1. bare TiN(100) surface, GaCl3 adsorbed, 1.16 nm² supercell, gas pressure 10 Pa: transition-state theory on optB88-vdW//r2SCAN+rVV10 (remark: not checked against measurements; the adsorbed molecule has a nearly broken bond) common logarithm of the fraction of sites occupied by the intact molecule at equilibrium at 250 °C, disregarding reactions 0.0
2. reaction O2* → 2 O* on Si-terminated hexagonal MoSi2(10-11): r2SCAN+rVV10//rev-vdW-DF2 (remark: not checked against measurements) reaction energy at infinite separation of the adsorbed species -4.28 eV
3. hydrogenated a-SiCN containing 21 atom % H (Si46N32C26H28 supercell), one Ar atom, in the ring of 11 Si, 5 C and 6 N atoms forming one cell's bottleneck, centered 1.69 Å from the closest atom of the undeformed glass, with a closest contact of 2.24 Å between Ar and H: transition-state theory on r2SCAN+rVV10 (remark: not checked against measurements; the glass is a bond-switching model; uncertain by an order of magnitude or more; a real film may be far more permeable) log_10 of the 25 °C dilute-gas permeability through that cell, expressed in mol s⁻¹ m⁻¹ Pa⁻¹ -28.0, log_10 of the 200 °C dilute-gas permeability through that cell, expressed in mol s⁻¹ m⁻¹ Pa⁻¹ -22.7, log_10 of the 400 °C dilute-gas permeability through that cell, expressed in mol s⁻¹ m⁻¹ Pa⁻¹ -20.0
4. H-covered 4H-SiC(000-1), reaction SiH3(g) + H* → SiH4(g) (abstraction by a radical) at a surface C atom, 0.98 nm² cell: rev-vdW-DF2//r2SCAN+rVV10 (remark: r2SCAN+rVV10 missed its lab check on barriers) forward barrier from the adsorbed state 0.48 eV, TS energy relative to isolated reactants 0.29 eV, activation barrier for the reverse reaction, starting from the adsorbed products 0.05 eV, overall Ea (max. rise from any state to a later state, incl. desorption) 0.61 eV
5. bare Si(100) in the p(2×2) buckled-dimer reconstruction, As atom (in AsH2; bonded to 2 H, and to Si of the surface) of reacted AsH3 (split into AsH2 (on Si) and H (on Si)), areal coverage of 0.85 per square nanometer: r2SCAN on r2SCAN+rVV10 geometries (remark: other products may be lower) ground-state partial charge on As from Bader analysis 0.15 e, Bader charge of As with the core hole (hole charge included) 0.02 e, ΔN_Bader of the adsorbate (core-hole state minus ground state, overestimates charge transfer) 0.57
6. bare RuAl(110), Cl atom (in Cl3Hf; bonded to Hf; Cl-Hf 2.33 Å) of reacted HfCl4 (split into Cl3Hf (on Al and Ru) and Cl (on Al and Ru)), coverage 1.00 per nm²: RPBE ΔSCF on r2SCAN+rVV10 geometries (remark: its lab check passed, but had no case like this; other products may be lower) Cl 2p3/2 binding energy (referenced to the Fermi level, calibrated to one measured line) 198.56 eV
7. surface reaction MoNCl(ads) → MoN(ads) + Cl(ads) on the Mo/N-terminated (001) plane of β-Mo2N: optB88-vdW//rev-vdW-DF2 (remark: this method puts whole depositions too far uphill) reaction energy at infinite separation of the adsorbed species 0.60 eV
8. NH2/NH-terminated β-Si3N4(0001) with 6.0 NH2 nm⁻² and 6.0 NH nm⁻², N atom (in C2H10HfN3; bonded to 2 C and Hf; accepting an H bond from N) of the adsorbed product of the step N-Hf(NH2)(NMe2)2* + NH3 → N-Hf(NH2)2(NMe2)* + HNMe2 (earlier: Hf(NMe2)4 binds at N-H and loses NMe2 as HNMe2, then NH3 replaces the grafted group's NMe2 with NH2, releasing HNMe2), areal coverage of 0.67 per square nanometer: HSE06 ΔSCF on r2SCAN+rVV10 geometries (remark: its lab check passed, but had no case like this; the product may have lower forms) EB(N 1s) (adsorbate-free surface E_vac = 0, calibrated to one experimental line) 401.26 eV, ΔBE(N 1s) vs. the substrate peak 0.83 eV
9. the reaction Al(acac)(CH3)2* → Al(acac)(CH3)* + CH3* on Al/Sc-terminated Al3Sc(111), acac: acetylacetonate: RPBE//rev-vdW-DF2 (remark: this method puts whole depositions too far uphill) reaction energy at infinite separation of the adsorbed species -0.18 eV
10. the reaction MoO2F2(g) + 2 NH3(g) → Mo(s) + N2(g) + 2 H2O(g) + 2 HF(g): CCSD(T) with measured sublimation enthalpies reaction enthalpy at 298 K 0.10 eV
11. amorphous In-Zn mixed oxide with a molar In-to-Zn ratio of 1:5, O atom (bonded to 1 In and 3 Zn; 3.25 Å from the defect) at an O vacancy (charge +2; the missing O was bonded to 3 In and 2 Zn; nearest metals In at 2.5 Å, In at 2.5 Å, Zn at 2.5 Å, In at 2.6 Å and Zn at 2.7 Å): r²SCAN (remark: not checked against measurements; a learned potential made the glass; without the cell's charged background, about 0.2 eV higher per unit of positive charge; with the core hole its sign may differ) initial-state ΔBE(O 1s) vs. the O mean in the defect-free film -0.12 eV, initial-state oxygen 1s core-electron binding energy minus that of the same atom without the defect 0.11 eV
12. bare MgO(100) surface, C atom (bonded to 3 H and Ga; one of 3 alike) of intact adsorbed GaMe3, areal coverage of 0.71 per square nanometer: PBEsol ΔSCF on r2SCAN+rVV10 geometries (remark: not checked against measurements) C 1s binding energy shift with respect to C bound to 3 H and one Ga in gaseous trimethylgallium -1.52 eV